Calculated properties

intermetallic Zr2Co3Al [R-3m] was studied in r2SCAN, where its density ρ equals 7.22 g/cm³, its E_hull (compound itself excluded from the hull) equals 120 meV per atom, its cohesive energy E_c equals 5.19 eV/atom and its total DOS at the Fermi energy equals 0.87 per eV per atom.
Within r2SCAN, rock-salt HfC [Fm-3m] is found to have a density ρ of 12.66 g/cm³, an E_hull (compound itself excluded from the hull) of -79 meV per atom, a cohesive energy E_c of 8.07 eV/atom and a total DOS at the Fermi energy of 0.12 per eV per atom. In the lab, it shows a density of 12.7 g/cm³ (cubic) and a cohesive energy of 7.825 eV per atom (B1).
Within r2SCAN, intermetallic Nb2MnAl5 [P-4m2] is found to have a density ρ of 4.92 g/cm³, an E_hull (compound itself excluded from the hull) of 38 meV per atom, a cohesive energy E_c of 4.64 eV/atom and a total DOS at the Fermi energy of 0.31 per eV per atom.
epsilon-TiO (no spin) was studied in r2SCAN+U, where its density ρ equals 5.12 g/cm³ and its total DOS at the Fermi energy equals 0.091 per eV per atom. In experiments on TiO (fcc, Fm-3m), the density is 4.95 g/cm³.
Within r2SCAN+rVV10, CuSn3As5 (copper tin arsenide) [P1] (no spin) is found to have a density ρ of 5.67 g/cm³, a cohesive energy E_c of 3.36 eV/atom and a total DOS at the Fermi energy of 0.016 per eV per atom.
Within r2SCAN+rVV10, Ag2Cu2O3 (silver copper oxide) [I4_1/amd] is found to have a density ρ of 7.13 g/cm³ and a cohesive energy E_c of 3.83 eV/atom.
CuAuGeSe3 [Cc] was studied in r2SCAN+rVV10, where its density ρ equals 6.84 g/cm³, its E_hull (compound itself excluded from the hull) equals 88 meV per atom and its cohesive energy E_c equals 3.51 eV/atom.
AgCo2InTe6 [P1] was studied in r2SCAN+rVV10, where its density ρ equals 6.93 g/cm³, its E_hull (compound itself excluded from the hull) equals 65 meV per atom, its cohesive energy E_c equals 3.26 eV/atom and its total DOS at the Fermi energy equals 0.19 per eV per atom.
Au2MoS4 (gold molybdenum sulfide) [P2_1/m] was studied in r2SCAN+rVV10, where its density ρ equals 7.10 g/cm³, its E_hull (compound itself excluded from the hull) equals 53 meV per atom and its cohesive energy E_c equals 4.13 eV/atom.
Li27Mg6Mn5N22 (lithium magnesium manganese nitride) [P1] was studied in r2SCANh, where its density ρ equals 2.57 g/cm³ and its E_hull (compound itself excluded from the hull) equals 46 meV per atom.
Within r2SCAN, ScPd4Al3 [R-3m] is found to have a density ρ of 7.58 g/cm³, an E_hull (compound itself excluded from the hull) of 29 meV per atom, a cohesive energy E_c of 4.82 eV/atom and a total DOS at the Fermi energy of 0.39 per eV per atom.
Within r2SCAN, PaRu3B (protactinium ruthenium boride) [Pm-3m] is found to have a density ρ of 12.44 g/cm³, an E_hull (compound itself excluded from the hull) of -18 meV per atom, a cohesive energy E_c of 6.92 eV/atom and a total DOS at the Fermi energy of 0.33 per eV per atom.
Lu5ZrMnCo9Si2 [P3m1] was studied in r2SCAN, where its density ρ equals 10.13 g/cm³, its E_hull (compound itself excluded from the hull) equals 53 meV per atom, its cohesive energy E_c equals 4.92 eV/atom and its total DOS at the Fermi energy equals 0.44 per eV per atom.
Within r2SCAN+rVV10, Al2HfTe5 [C2/m] is found to have a density ρ of 5.54 g/cm³, an E_hull (compound itself excluded from the hull) of 26 meV per atom, a cohesive energy E_c of 4.01 eV/atom and a total DOS at the Fermi energy of 0.11 per eV per atom.
intermetallic TiNbNi2 [R3m] was studied in r2SCAN, where its density ρ equals 7.90 g/cm³, its E_hull (compound itself excluded from the hull) equals 35 meV per atom, its cohesive energy E_c equals 5.40 eV/atom and its total DOS at the Fermi energy equals 0.88 per eV per atom.
Within r2SCAN, intermetallic ZrTa2Zn [P4/nmm] (no spin) is found to have a density ρ of 11.71 g/cm³, a cohesive energy E_c of 5.82 eV/atom and a total DOS at the Fermi energy of 0.953 per eV per atom.
MgSb5 (magnesium antimonide) [P-3m1] was studied in r2SCAN+rVV10, where its density ρ equals 5.86 g/cm³, its cohesive energy E_c equals 2.74 eV/atom and its total DOS at the Fermi energy equals 0.146 per eV per atom.
Within r2SCAN+rVV10, ZrWSe4 [P21/m] is found to have a density ρ of 7.05 g/cm³, an E_hull (compound itself excluded from the hull) of 132 meV per atom, a cohesive energy E_c of 5.16 eV/atom and a total DOS at the Fermi energy of 0.24 per eV per atom.
MgIn2As2 (magnesium indium arsenide) [R-3m] was studied in r2SCAN+rVV10, where its density ρ equals 5.46 g/cm³, its E_hull (compound itself excluded from the hull) equals 56 meV per atom, its cohesive energy E_c equals 3.04 eV/atom and its total DOS at the Fermi energy equals 0.07 per eV per atom.
Li6O2(O2) [C2/m] was studied in r2SCAN, where its density ρ equals 1.99 g/cm³, its E_hull (compound itself excluded from the hull) equals 65 meV per atom and its cohesive energy E_c equals 3.82 eV/atom.
Within r2SCAN, Zn2Ga3Ge5 (zinc gallium germanide) [P-3m1] is found to have a density ρ of 5.55 g/cm³, an E_hull (compound itself excluded from the hull) of 17 meV per atom, a cohesive energy E_c of 3.07 eV/atom and a total DOS at the Fermi energy of 0.13 per eV per atom.
Within r2SCAN, ErCoGe (erbium cobalt germanide) [P6_3mc] is found to have a density ρ of 9.23 g/cm³, an E_hull (compound itself excluded from the hull) of 72 meV per atom and a total DOS at the Fermi energy of 0.34 per eV per atom.
Cu2ZrO5 (copper zirconium oxide) [Fdd2] was studied in r2SCAN, where its density ρ equals 5.55 g/cm³, its E_hull (compound itself excluded from the hull) equals 109 meV per atom and its cohesive energy E_c equals 5.15 eV/atom.
Within r2SCAN, intermetallic CaTi5Ag [C2/m] is found to have a density ρ of 4.59 g/cm³, an E_hull (compound itself excluded from the hull) of 63 meV per atom, a cohesive energy E_c of 4.08 eV/atom and a total DOS at the Fermi energy of 0.65 per eV per atom.
Within r2SCAN+rVV10, SnWSe5 [P1] is found to have a density ρ of 6.66 g/cm³, an E_hull (compound itself excluded from the hull) of 28 meV per atom, a cohesive energy E_c of 4.05 eV/atom and a total DOS at the Fermi energy of 0.03 per eV per atom.
Within r2SCAN, MnCo5Al6 [Cmmm] is found to have a density ρ of 6.03 g/cm³, an E_hull (compound itself excluded from the hull) of 33 meV per atom, a cohesive energy E_c of 4.50 eV/atom and a total DOS at the Fermi energy of 0.24 per eV per atom.
Y2In3N5 (yttrium indium nitride) [P3m1] was studied in r2SCAN, where its density ρ equals 6.48 g/cm³ and its E_hull (compound itself excluded from the hull) equals 34 meV per atom.
NaBaCd2GeBi [P2_1/m] was studied in r2SCAN+rVV10, where its density ρ equals 6.68 g/cm³, its E_hull (compound itself excluded from the hull) equals 28 meV per atom, its cohesive energy E_c equals 2.60 eV/atom and its total DOS at the Fermi energy equals 0.03 per eV per atom.
Within r2SCAN, Gd2Mg2O5 (gadolinium magnesium oxide) [P-3m1] is found to have a density ρ of 6.29 g/cm³, an E_hull (compound itself excluded from the hull) of 80 meV per atom and a cohesive energy E_c of 6.16 eV/atom.
intermetallic La3Co2TlSn6 [Cmmm] was studied in r2SCAN, where its density ρ equals 8.06 g/cm³, its E_hull (compound itself excluded from the hull) equals 11 meV per atom, its cohesive energy E_c equals 4.11 eV/atom and its total DOS at the Fermi energy equals 0.51 per eV per atom.
Within r2SCAN, intermetallic TiCoPd2 [P4/mmm] is found to have a density ρ of 9.65 g/cm³, an E_hull (compound itself excluded from the hull) of 40 meV per atom, a cohesive energy E_c of 4.87 eV/atom and a total DOS at the Fermi energy of 0.37 per eV per atom.
Within r2SCAN, SnGe2 [C2/m] is found to have a density ρ of 5.47 g/cm³, an E_hull (compound itself excluded from the hull) of 29 meV per atom, a cohesive energy E_c of 3.64 eV/atom and a total DOS at the Fermi energy of 0.00 per eV per atom.